crystal  symmetry  case  theory  temperature coefficient of the phonon-limited resistivity at 300 K (r2SCAN, with any spin-orbit correction) [% per K]
ThLa₄Sb₅  I4/m  -  Ziman's formula (on r2SCAN's electron-phonon coupling, with PBEsol's spin-orbit correction)  0.350
SnPdSe₂  R3̄m  spin-orbit: if heavy  Ziman's formula (on r2SCAN's electron-phonon coupling, with PBEsol's spin-orbit correction)  0.342
Sc3MgAu4  R-3m  -  Ziman's formula (on r2SCAN's electron-phonon coupling, with PBEsol's spin-orbit correction)  0.341
Sn₄NaTe₅  Immm  -  Ziman's formula (on r2SCAN's electron-phonon coupling, with PBEsol's spin-orbit correction)  0.339
InPtCa  Pnma  -  Ziman's formula (on r2SCAN's electron-phonon coupling, with PBEsol's spin-orbit correction)  0.348
Zr₂HfC₂  C2/c  -  Ziman's formula (on r2SCAN's electron-phonon coupling, with PBEsol's spin-orbit correction)  0.441
TaInS₂  P6̄m2  -  Ziman's formula (on r2SCAN's electron-phonon coupling, with PBEsol's spin-orbit correction)  0.358
TaHfB₄  P6/mmm  -  Ziman's formula (on r2SCAN's electron-phonon coupling, with PBEsol's spin-orbit correction)  0.472
Th₃C₂Cl  P6₃/mmc  -  Ziman's formula (on r2SCAN's electron-phonon coupling, with PBEsol's spin-orbit correction)  0.385
SrCa2Ir  Cmcm  -  Ziman's formula (on r2SCAN's electron-phonon coupling, with PBEsol's spin-orbit correction)  0.343
TaHfN  P4/nmm  -  Ziman's formula (on r2SCAN's electron-phonon coupling, with PBEsol's spin-orbit correction)  0.392
Si₃Te₄  R3̄m  -  Ziman's formula (on r2SCAN's electron-phonon coupling, with PBEsol's spin-orbit correction)  0.354
W₃B₂  P4/mbm  -  Ziman's formula (on r2SCAN's electron-phonon coupling, with PBEsol's spin-orbit correction)  0.388
In2SbTe  P4/mmm  -  Ziman's formula (on r2SCAN's electron-phonon coupling, with PBEsol's spin-orbit correction)  0.342
Tl₄Na₈K  I4/mmm  -  Ziman's formula (on r2SCAN's electron-phonon coupling, with PBEsol's spin-orbit correction)  0.338
IrV₂C  P6₃/mmc  -  Ziman's formula (on r2SCAN's electron-phonon coupling, with PBEsol's spin-orbit correction)  0.406
GaZnAu  F4̄3m  -  Ziman's formula (on r2SCAN's electron-phonon coupling, with PBEsol's spin-orbit correction)  0.344
Ac3Cu2Si4  C2/m  -  Ziman's formula (on r2SCAN's electron-phonon coupling, with PBEsol's spin-orbit correction)  0.374
Ti2Ir6B  Fm-3m  -  Ziman's formula (on r2SCAN's electron-phonon coupling, with PBEsol's spin-orbit correction)  0.360
ReTa₃  Fm3̄m  -  Ziman's formula (on r2SCAN's electron-phonon coupling, with PBEsol's spin-orbit correction)  0.360
AlNbHf₂  Cmcm  -  Ziman's formula (on r2SCAN's electron-phonon coupling, with PBEsol's spin-orbit correction)  0.355
TaW  Cmmm  -  Ziman's formula (on r2SCAN's electron-phonon coupling, with PBEsol's spin-orbit correction)  0.361
Ta₂Zr₃C₅  R3̄m  -  Ziman's formula (on r2SCAN's electron-phonon coupling, with PBEsol's spin-orbit correction)  0.454
Cu₂Th₃Ge₄  C2/m  -  Ziman's formula (on r2SCAN's electron-phonon coupling, with PBEsol's spin-orbit correction)  0.350
Sc3SnB  Pm-3m  -  Ziman's formula (on r2SCAN's electron-phonon coupling, with PBEsol's spin-orbit correction)  0.422
Hf₄C₃O  Cmmm  -  Ziman's formula (on r2SCAN's electron-phonon coupling, with PBEsol's spin-orbit correction)  0.456
Hg₂AcCa  Fm3̄m  -  Ziman's formula (on r2SCAN's electron-phonon coupling, with PBEsol's spin-orbit correction)  0.339
YZrPt6  Fm-3m  spin-orbit: if heavy  Ziman's formula (on r2SCAN's electron-phonon coupling, with PBEsol's spin-orbit correction)  0.349
Th₄CaAs₅  Immm  -  Ziman's formula (on r2SCAN's electron-phonon coupling, with PBEsol's spin-orbit correction)  0.351
AlTaTi₂C₂  P6₃/mmc  -  Ziman's formula (on r2SCAN's electron-phonon coupling, with PBEsol's spin-orbit correction)  0.445
Zr5Sn3N  P63/mcm  -  Ziman's formula (on r2SCAN's electron-phonon coupling, with PBEsol's spin-orbit correction)  0.366
Zr3SnO  Cmcm  -  Ziman's formula (on r2SCAN's electron-phonon coupling, with PBEsol's spin-orbit correction)  0.372